1. a-Al2O3 with a surface OH coverage of 7.2 per nm², bis(ethylbenzene)molybdenum adsorbed on a full inhibitor layer of acetic acid (bound by AcOH + OH* → C2H3O2* + H2O; 5.4 per nm²), less one molecule per cell,, 1.11 nm² cell: optB88-vdW//r2SCAN+rVV10 (remark: not checked against measurements; one patch of a glass that a learned potential made; the reference layer relaxed to a lower form; the slab has a lower form) molecular adsorption energy (negative if bound) -0.95 eV
2. (2×1)-reconstructed Si(100) surface with each dimer atom capped by one H, Cl atom (bonded to Hf; one of 4 alike) of intact adsorbed HfCl4, coverage 0.85 per nm²: r2SCAN+rVV10 bond length Cl-Hf 2.32 Å, height above the adsorbate-free surface's top heavy atom 4.0 Å